Cs3Cu8Se6 (C2/m) was studied in GGA-PBEsol, where its shortest Cu–X distance (X in the first shell) equals 2.353 Å and its maximum first-shell bond length around copper equals 3.011 Å.